Formula, System, Functional, Remark, Result
vacuum-separated HfO2 (011) slab containing 8 cation layers and constructed from the monoclinic structure (space group P21/c), 3 added O (peroxo) per side per 37 Å² cell, r2SCAN+rVV10, not checked against measurements, effective coordination number in cation layer 7 (counted from the face with the higher vacuum level) 7.1; effective coordination number in cation layer 8 (counted from the face with the higher vacuum level) 7.4
a free-standing (101) film of 8 cation layers cut from polar orthorhombic (Pca21) Hf0.5Zr0.5O2, "polar axis c, Hf and Zr in alternate planes, with 2 × (F⁻ added on the positive face and O replaced by F on the negative face) per 37 Å² cell", r2SCAN+rVV10, not checked against measurements; it may have no barrier to the lower form; only metastable, effective coordination number in cation layer 7 (counted from the polarization's positive face) 6.8; effective coordination number in cation layer 8 (counted from the polarization's positive face) 5.1
a free-standing (011) film of 8 cation layers cut from polar orthorhombic (Pca21) ZrO2, "polar axis c, bare, faces named by its polarization as cut", r2SCAN+rVV10, "not checked against measurements; the film left that phase as it relaxed, and what it became depends on the search", effective coordination number in cation layer 7 (counted from the polarization's positive face) 6.5; effective coordination number in cation layer 8 (counted from the polarization's positive face) 5.6